First-principles data

Compound & Symmetry & System & Method & Result \\
\hline
GaAlN2 & R3m & -1% biaxial strain in the (10-10) plane & optB88-vdW & calculated smallest direct gap 2.716 eV \\
Ga4AlP4As & Imm2 & - & DFT-PBEsol & hole mass (harmonic mean over directions) 0.222 m_e; shear modulus (Hill average) 49.37 GPa; Young's modulus (Hill average) 123.4 GPa; Poisson's ratio (Hill average) 0.250; Vickers hardness (empirical estimate) 7.454 GPa \\
AlInO2 & I4mm & - & AFQMC & cohesive energy 5.021 eV/atom \\
ZrTi3O2S2 & P3m1 & - & DFT-PBEsol & formation energy -1.97 eV/atom \\
Mg2STe & P3m1 & +2.25% biaxial strain in the (0001) plane & DFT-HSE06 & lowest optical phonon at the zone centre (negative if imaginary) 69.25 cm⁻¹ \\
BaLaPt4 & F-43m & on the lattice of CaLaPt4 & DFT-PBEsol & calculated band gap 0.00 eV \\
SrBi2TiO6 & R3 & at 4 GPa & DFT-r2SCAN & lattice constant a 5.869 Å; lattice constant c 14.28 Å; density 7.596 g/cm³; mean distance to the nearest neighbour 2.076 Å; mean distance from the Ti site to its 6 nearest neighbours 1.999 Å \\
InGa2AlAs4 & R3m & - & SevenNet-0 (machine-learned potential) & volume 25.1 Å³/atom \\